Within PBE+U, Fe2NiAs2O8 in P21/c is found to have an a-axis lattice constant of 6.166 Å, a b-axis length of 4.953 Å, a lattice parameter c of 10.83 Å and an interaxial angle β in the conventional cell of 91.70 deg.

Ti4CN3 in Pm-3m, no. 221 (under an applied pressure of 5 GPa) was studied in PBEsol, where its a-axis lattice constant equals 4.202 Å, its mass per unit volume equals 5.496 g/cm3, its average nearest-neighbor distance equals 2.101 Å, its minimum distance from C to its nearest neighbors equals 2.101 Å, its longest center-to-vertex distance in the C coordination polyhedron equals 2.101 Å and its volumetric change equals -1.631 %.

Gd2PbGe2 in P4/mbm was studied in PBE+U, where its a-axis lattice constant equals 7.696 Å and its lattice parameter c equals 4.212 Å.

Fe2Ga in Cmmm, no. 65 was studied in PBEsol, where its a-axis lattice constant equals 4.042 Å, its b-axis length equals 7.009 Å, its mass per unit volume equals 8.490 g/cm3, its average nearest-neighbor distance equals 2.389 Å and its longest center-to-vertex distance in the Ga coordination polyhedron equals 2.651 Å.

SrMn2P2 in P-3m1, no. 164 was studied in PBEsol, where its a-axis lattice constant equals 3.777 Å, its lattice parameter c equals 7.063 Å, its mass per unit volume equals 4.937 g/cm3 and its average nearest-neighbor distance equals 2.389 Å.

Within PBE, Heusler YAu2In in Fm-3m, no. 225 is found to have an a-axis lattice constant of 7.003 Å, a mass per unit volume of 11.56 g/cm3 and an average nearest-neighbor distance of 3.032 Å. In experiments on YAu2In (Fm-3m), a = 6.893 Å (Heusler type, 298 K, cubic cell doubled relative to CsCl cell).

Within PBEsol, Sn2SiGeO8 in Pmmm (+1% biaxial strain in the (001) plane) is found to have an a-axis lattice constant of 3.036 Å, a b-axis length of 6.478 Å, a lattice parameter c of 6.512 Å, a mass per unit volume of 6.043 g/cm3, an average nearest-neighbor distance of 1.917 Å and a minimum distance from Sn to its nearest neighbors of 1.974 Å.

Within PBE+D3(BJ), W3MoS4Se4 in Pmm2, no. 25 (+1% (010) biaxial strain) is found to have an a-axis lattice constant of 3.245 Å, a b-axis length of 12.41 Å, a lattice parameter c of 5.621 Å, a mass per unit volume of 8.005 g/cm3, an average nearest-neighbor distance of 2.476 Å and a minimum distance from W to its nearest neighbors of 2.428 Å.

Within PBE, HfV2O6 in C222 (-1% biaxial strain in the (100) plane) is found to have an a-axis lattice constant of 5.726 Å, a b-axis length of 10.18 Å, a lattice parameter c of 6.347 Å, a mass per unit volume of 3.377 g/cm3, an average nearest-neighbor distance of 1.798 Å and a minimum distance from O to its nearest neighbors of 1.777 Å.

Within PBE, an atomically thin sheet of InTe is found to have an a-axis lattice constant of 4.375 Å, an average nearest-neighbor distance of 2.851 Å, a vertical height h between the lowest and highest atoms of 5.600 Å, a minimum distance from Te to its nearest neighbors of 2.883 Å and a longest center-to-vertex distance in the Te coordination polyhedron of 2.883 Å.

Within PBEsol, PtAu in R-3m, no. 166 is found to have an a-axis lattice constant of 2.811 Å, a lattice parameter c of 14.05 Å, a mass per unit volume of 20.31 g/cm3 and an average nearest-neighbor distance of 2.811 Å.

Sc2InAlN4 in R3m, no. 160 (+0.5% (0001) biaxial strain) was studied in PBEsol, where its a-axis lattice constant equals 3.148 Å, its lattice parameter c equals 30.51 Å, its mass per unit volume equals 5.473 g/cm3, its average nearest-neighbor distance equals 2.192 Å, its minimum distance from Sc to its nearest neighbors equals 2.212 Å and its longest center-to-vertex distance in the Sc coordination polyhedron equals 2.238 Å.

CoPd2NiGe4 in Pm, no. 6 (+1% (001) biaxial strain) was studied in PBEsol, where its a-axis lattice constant equals 5.615 Å, its b-axis length equals 3.458 Å, its lattice parameter c equals 5.990 Å, its mass per unit volume equals 8.867 g/cm3, its average nearest-neighbor distance equals 2.398 Å and its minimum distance from Co to its nearest neighbors equals 2.387 Å.

BeGa2O4 in P21/m was studied in PBE, where its a-axis lattice constant equals 7.838 Å, its b-axis length equals 3.041 Å, its lattice parameter c equals 7.846 Å, its mass per unit volume equals 4.332 g/cm3, its average nearest-neighbor distance equals 1.749 Å and its interaxial angle β in the conventional cell equals 119.4 deg.

Within PBEsol, B2 TiZn in Pm-3m, no. 221 is found to have an a-axis lattice constant of 3.099 Å, a mass per unit volume of 6.317 g/cm3, an average nearest-neighbor distance of 2.684 Å, a minimum distance from Zn to its nearest neighbors of 2.684 Å and a longest center-to-vertex distance in the Zn coordination polyhedron of 2.684 Å. Experimentally, it has a = 3.146 Å (B2 (CsCl type)).

NaLiW2O4 in C2/m, no. 12 (+3% strain applied along the [010] axis) was studied in PBEsol, where its a-axis lattice constant equals 11.16 Å, its b-axis length equals 2.903 Å, its lattice parameter c equals 5.031 Å, its mass per unit volume equals 9.475 g/cm3, its average nearest-neighbor distance equals 2.113 Å and its minimum distance from W to its nearest neighbors equals 2.089 Å.

Pb2ZrSnO6 in Pmm2 (+1% biaxial strain in the (001) plane) was studied in PBE, where its a-axis lattice constant equals 4.190 Å, its b-axis length equals 8.330 Å, its lattice parameter c equals 4.201 Å, its mass per unit volume equals 8.158 g/cm3, its average nearest-neighbor distance equals 2.149 Å and its minimum distance from Zr to its nearest neighbors equals 1.978 Å.

Within PBE+U, V7MnO12F4 in Amm2 is found to have an a-axis lattice constant of 12.19 Å, a b-axis length of 6.347 Å and a lattice parameter c of 7.015 Å.

Within PBE, Al3In in Pm-3m, no. 221 (+1.5% (111) biaxial strain) is found to have an a-axis lattice constant of 4.268 Å, a mass per unit volume of 4.185 g/cm3, an average nearest-neighbor distance of 2.984 Å, a minimum distance from In to its nearest neighbors of 2.984 Å, a longest center-to-vertex distance in the In coordination polyhedron of 3.052 Å and a lattice strain Δd/d0 of the (111) planes of -1.921 %.

Within PBEsol, LiAgF2 in R-3m, no. 166 is found to have an a-axis lattice constant of 2.952 Å, a lattice parameter c of 18.63 Å, a mass per unit volume of 5.412 g/cm3 and an average nearest-neighbor distance of 2.017 Å.

VCrH in Cm, no. 8 was studied in PBE, where its a-axis lattice constant equals 4.335 Å, its b-axis length equals 2.879 Å, its lattice parameter c equals 4.375 Å, its mass per unit volume equals 6.376 g/cm3, its average nearest-neighbor distance equals 1.783 Å and its interaxial angle β in the conventional cell equals 97.43 deg.

Within PBEsol, MgTiN2 in P3m1 (at 12 GPa) is found to have an a-axis lattice constant of 3.437 Å, a lattice parameter c of 4.181 Å, a mass per unit volume of 3.888 g/cm3, an average nearest-neighbor distance of 1.935 Å and a ⟨dNN⟩ (Ti site, 4-fold coordination) of 1.962 Å.

Within PBE, Sr2TiHfO6 in P4/mmm, no. 123 (under an applied pressure of 6 GPa) is found to have an a-axis lattice constant of 4.009 Å, a lattice parameter c of 7.953 Å, a mass per unit volume of 6.464 g/cm3, an average nearest-neighbor distance of 2.126 Å, a minimum distance from Sr to its nearest neighbors of 2.758 Å and a longest center-to-vertex distance in the Sr coordination polyhedron of 2.891 Å.

Within PBEsol, Fe7Pt8Ni in Cmmm, no. 65 is found to have an a-axis lattice constant of 10.75 Å, a b-axis length of 14.79 Å, a lattice parameter c of 2.683 Å, a mass per unit volume of 15.65 g/cm3, an average nearest-neighbor distance of 2.646 Å and a minimum distance from Pt to its nearest neighbors of 2.642 Å.

Within PBEsol, Ge2ZrTiO6 in R3m (+1.2% uniaxial strain along [0001]) is found to have an a-axis lattice constant of 5.619 Å, a lattice parameter c of 14.43 Å, a mass per unit volume of 4.801 g/cm3, an average nearest-neighbor distance of 1.944 Å, a minimum distance from Zr to its nearest neighbors of 1.983 Å and a longest center-to-vertex distance in the Zr coordination polyhedron of 2.239 Å.

Within PBE+D3(BJ), Cd2PI in R3m, no. 160 is found to have an a-axis lattice constant of 4.370 Å, a lattice parameter c of 22.59 Å, a mass per unit volume of 5.105 g/cm3, an average nearest-neighbor distance of 2.605 Å, a minimum distance from Cd to its nearest neighbors of 2.453 Å and a longest center-to-vertex distance in the Cd coordination polyhedron of 2.526 Å.

Within r²SCAN, MgSiAs2O8 in Amm2 (+2% uniaxial strain along [010]) is found to have an a-axis lattice constant of 5.783 Å, a b-axis length of 6.523 Å, a lattice parameter c of 7.185 Å, a mass per unit volume of 4.047 g/cm3, an average nearest-neighbor distance of 1.717 Å and a minimum distance from Si to its nearest neighbors of 1.784 Å.

Within PBEsol, TiV3Co4Si4 in Pm, no. 6 (+0.8% strain applied along the [100] axis) is found to have an a-axis lattice constant of 5.976 Å, a b-axis length of 3.544 Å, a lattice parameter c of 6.767 Å, a mass per unit volume of 6.358 g/cm3, an average nearest-neighbor distance of 2.322 Å and a minimum distance from Si to its nearest neighbors of 2.217 Å.

Sn5GeSi10 in P2, no. 3 (+1% (100) biaxial strain) was studied in r²SCAN, where its a-axis lattice constant equals 5.734 Å, its b-axis length equals 11.73 Å, its lattice parameter c equals 5.872 Å, its mass per unit volume equals 3.980 g/cm3, its average nearest-neighbor distance equals 2.470 Å and its minimum distance from Sn to its nearest neighbors equals 2.575 Å.

Within r²SCAN, Sn2ZrTiO6 in Amm2, no. 38 (+1.5% (001) biaxial strain) is found to have an a-axis lattice constant of 7.956 Å, a b-axis length of 5.903 Å, a lattice parameter c of 5.954 Å, a mass per unit volume of 5.612 g/cm3, an average nearest-neighbor distance of 1.971 Å and a minimum distance from Sn to its nearest neighbors of 2.151 Å.

Within PBE, Pt2In3Ga in P-4m2, no. 115 (under an applied pressure of 4.5 GPa) is found to have an a-axis lattice constant of 4.427 Å, a lattice parameter c of 6.299 Å, a mass per unit volume of 10.82 g/cm3, an average nearest-neighbor distance of 2.702 Å, a minimum distance from Pt to its nearest neighbors of 2.672 Å and a longest center-to-vertex distance in the Pt coordination polyhedron of 2.763 Å.

CsErSe4 in P4/nbm, no. 125 (+1.6% strain applied along the [001] axis) was studied in PBEsol (remark: not the ground state), where its a-axis lattice constant equals 6.117 Å, its lattice parameter c equals 9.133 Å, its mass per unit volume equals 5.987 g/cm3, its average nearest-neighbor distance equals 2.708 Å, its minimum distance from Er to its nearest neighbors equals 2.944 Å and its longest center-to-vertex distance in the Er coordination polyhedron equals 2.944 Å.